First-principles data

Zr3BN (R-3) was studied in LDA, where its D(E) averaged from about 0.2 eV below to about 0.2 eV above EF equals 0.698 states/eV per atom.

NbWAl (Fmm2) was studied in vdW-DF, where its D(E) averaged from about 0.2 eV below to about 0.2 eV above EF equals 0.481 states/eV per atom.

Within r2SCAN-L, Ti6AlSb2 (P-62m) (on the lattice of Ti6SnSb2) is found to have a D(E) averaged from about 0.2 eV below to about 0.2 eV above EF of 0.507 states/eV per atom.

InGaPSb (P3m1) (on the lattice of InGaAsSb) was studied in LDA, where its D(E) averaged from about 0.2 eV below to about 0.2 eV above EF equals 0.159 states/eV per atom and its Fermi velocity averaged over the Fermi surface equals 3.286 10⁵ m/s.